We ran DFT (r2SCAN) on Ga on As's site next to N on As's site in zinc-blende GaAs (F-43m) (charge -1, Cs symmetry, local vibrational mode: the highest of 3) (remark: the cell may be too small) and found that its fraction of the mode's kinetic energy localized on the defect's N atom is 0.94, its kinetic energy distribution (KED) fraction for one gallium atom 2.05 Å from the defect's nitrogen is 0.03 and its angular deviation from ⟨111⟩ of the motion of the nitrogen atom in the defect is 4 deg. When an adsorbed Mg monomer on ML 1T-HfS₂ is calculated with rev-vdW-DF2 (remark: the same calculation in r2SCAN+rVV10 missed its lab check on barriers), the lowest hopping diffusion barrier is 0.414 eV. When vanadium monocarbide (VC) (Fm3̄m) (in tension along [111], other stresses relaxed) is calculated with RPBE (remark: past the first instability in r2SCAN), the true stress σ at a tensile strain of 40% is 73.7 GPa. We ran transition-state theory with Eckart tunneling on PBE0-D3(BJ)//ωB97X-D3(BJ) on the gas-phase ligand exchange Co(Me-amd)2 + Al(CH3)3 → Co(Me-amd)(CH3) + Al(Me-amd)(CH3)2 (Me-amd: N,N'-dimethylacetamidinate) (remark: not checked against measurements; in ωB97M-V at 300 °C it's limited by collisions, so only an upper bound; overstated, as the saddle lies below the reactants) and found that its log10 rate constant (cm3 molecule-1 s-1, 100 °C, high-P limit) is -9.5, its log10 rate constant (cm3 molecule-1 s-1, 200 °C, high-P limit) is -9.5, its log10 rate constant (cm3 molecule-1 s-1, 300 °C, high-P limit) is -9.6 and its log10 rate constant (cm3 molecule-1 s-1, 400 °C, high-P limit) is -10.2.